| formula | symmetry | theory | result |
|---|---|---|---|
| Li5ReN4 | Pmmn | r2SCAN | electron density of states mass 2.1 m_e; effective density of conduction states at 300 K 7.7e+19 per cm³; distance to the next conduction band 0.28 eV; hole mass 2.2 m_e; hole density of states mass 2.9 m_e; effective density of valence states at 300 K 1.2e+20 per cm³ |
| TlAg(CO3)2 | R-3 | r2SCAN | electron density of states mass 1.0 m_e; effective density of conduction states at 300 K 2.5e+19 per cm³; distance to the next conduction band 2.59 eV; hole mass 6.3 m_e; hole density of states mass 13 m_e; effective density of valence states at 300 K 1.2e+21 per cm³ |
| Ce2At3Br3 | P-6 | r²SCAN+rVV10 | electron density of states mass 42 m_e; effective density of conduction states at 300 K 6.9e+21 per cm³; distance to the next conduction band of its spin 0.00 eV; hole density of states mass 28 m_e; effective density of valence states at 300 K 3.7e+21 per cm³; distance to the next valence band of its spin 0.00 eV |
| KMnBi | P4/nmm | r²SCAN+rVV10 | electron density of states mass 0.16 m_e; effective density of conduction states at 300 K 1.6e+18 per cm³; distance to the next conduction band of its spin 0.50 eV; hole mass 0.67 m_e; hole density of states mass 3.7 m_e; effective density of valence states at 300 K 1.8e+20 per cm³ |
| K3MoN3 | Cmcm | r2SCAN | electron density of states mass 1.1 m_e; effective density of conduction states at 300 K 2.7e+19 per cm³; distance to the next conduction band 1.20 eV; hole mass 5.3 m_e; hole density of states mass 9.9 m_e; effective density of valence states at 300 K 7.8e+20 per cm³ |
| Ba6Bi2Te3O18 | Immm | r2SCAN | electron density of states mass 0.86 m_e; effective density of conduction states at 300 K 2e+19 per cm³; distance to the next conduction band 0.24 eV; hole mass 0.80 m_e; hole density of states mass 1.2 m_e; effective density of valence states at 300 K 3.4e+19 per cm³ |
| NaLi2CuS2 | Ibam | r2SCAN | electron density of states mass 0.51 m_e; effective density of conduction states at 300 K 9e+18 per cm³; distance to the next conduction band 0.38 eV; hole mass 1.5 m_e; hole density of states mass 1.6 m_e; effective density of valence states at 300 K 5.2e+19 per cm³ |
| KLiSO4 | P31c | r2SCAN | electron density of states mass 0.61 m_e; effective density of conduction states at 300 K 1.2e+19 per cm³; distance to the next conduction band 1.41 eV; hole mass 4.8 m_e; hole density of states mass 8.2 m_e; effective density of valence states at 300 K 5.9e+20 per cm³ |
| Ra3Sc2UO9 | P-3m1 | r2SCAN | electron density of states mass 26 m_e; effective density of conduction states at 300 K 3.2e+21 per cm³; distance to the next conduction band 0.76 eV; hole mass 1.7 m_e; hole density of states mass 5.5 m_e; effective density of valence states at 300 K 3.2e+20 per cm³ |
| CaAgGe2O6 | C2/c | r2SCAN | electron density of states mass 15 m_e; effective density of conduction states at 300 K 1.5e+21 per cm³; distance to the next conduction band of its spin 0.00 eV; hole mass 13 m_e; hole density of states mass 9.7 m_e; effective density of valence states at 300 K 7.6e+20 per cm³ |
| BaPtV2O8 | C2/m | r2SCAN | electron density of states mass 3.4 m_e; effective density of conduction states at 300 K 1.6e+20 per cm³; distance to the next conduction band 0.22 eV; hole mass 2.5 m_e; hole density of states mass 6.2 m_e; effective density of valence states at 300 K 3.9e+20 per cm³ |
| K3NaCr2Cl9 | P-3m1 | r²SCAN+U+rVV10 | electron density of states mass 0.94 m_e; effective density of conduction states at 300 K 2.3e+19 per cm³; distance to the next conduction band of its spin 0.13 eV; distance to the conduction bottom of the other spin 2.16 eV; hole mass 1.9 m_e; hole density of states mass 1.6 m_e |
| La3Bi13Ti12O48 | P1 | r2SCAN | electron density of states mass 1.5 m_e; effective density of conduction states at 300 K 4.5e+19 per cm³; distance to the next conduction band 0.18 eV; hole mass 8.2 m_e; hole density of states mass 7.7 m_e; effective density of valence states at 300 K 5.3e+20 per cm³ |
| CsTlTiBr6 | P312 | r²SCAN+rVV10 | electron density of states mass 19 m_e; effective density of conduction states at 300 K 2.1e+21 per cm³; distance to the next conduction band 0.00 eV; hole mass 4.1 m_e; hole density of states mass 4.9 m_e; effective density of valence states at 300 K 2.7e+20 per cm³ |
| Hg2(H4TeO6)(H6TeO6)·2H2O | P-1 | r²SCAN+rVV10 | electron density of states mass 1.8 m_e; effective density of conduction states at 300 K 6e+19 per cm³; distance to the next conduction band 0.85 eV; hole mass 2.4 m_e; hole density of states mass 2.9 m_e; effective density of valence states at 300 K 1.2e+20 per cm³ |
| Na2Pb3US6 | C2/m | r²SCAN+rVV10 | electron density of states mass 11 m_e; effective density of conduction states at 300 K 8.8e+20 per cm³; distance to the next conduction band of its spin 0.02 eV; hole mass 12 m_e; hole density of states mass 6.1 m_e; effective density of valence states at 300 K 3.8e+20 per cm³ |